DFT results

Within r²SCAN, GaNb3O9 [C2/c, no. 15] is found to have a shear modulus G of 17 GPa and a Young modulus of 40 GPa. Within a learned potential, AgAl3As2Te2 [P-4m2, no. 115] (pair: Ag Al) is found to have a minimum ΔE_swap for one atom pair (MLIP energies and geometries, no DFT relaxation) of 1.37 eV and a ΔE of the lowest-energy other atomic arrangement vs. the reference crystal by machine-learning force field (minimal cells, or any cell if clearly more stable than the reference, MLFF-relaxed and not DFT-relaxed) of 206 meV per atom. Within r²SCAN, the (111) surface of double perovskite Ba2YSbO6 [Fm-3m] is found to have a surface energy of 1.7 J/m2. Mg2PbSnP4 [I-4, no. 82] was studied in HSE06 with spin-orbit coupling, where its HSE06 direct–fundamental gap difference including SOC equals 0.00 eV and its decrease in the HSE06 bandgap on including SOC equals 0.01 eV. A neon interstitial in Nb8Ni2PdSb4 [I-42m, no. 121] was studied in r²SCAN, where its single-atom neon binding energy in the host equals -2.82 eV, its relaxation volume of one Ne interstitial equals 10.8 Å3 and its total magnetic moment of the cell with one extra Ne atom relative to the pristine cell equals 0.00 μB. Ti2TaC2 [C2/c, no. 15] (ion: Cu, by: interstitial, directions: 1) was studied in r²SCAN (on a learned potential's structures, which DFT didn't relax again where its forces were small, with any size correction from that potential's own relaxations), where its interstitial Cu migration barrier along the lowest-energy path equals 1.21 eV. In5As3Se3 [Cm, no. 8] was studied in r²SCAN+rVV10, where its volume per atom equals 29 Å3/atom. Within r²SCAN, Nb2Os [P4_2/mnm, no. 136] is found to have a mass density of 12.43 g/cm^3, an energy relative to the most stable decomposition products of 3 meV per atom, an atomisation energy per atom of 7.29 eV atom⁻¹ and a DOS(EF) of 0.72 per eV per atom.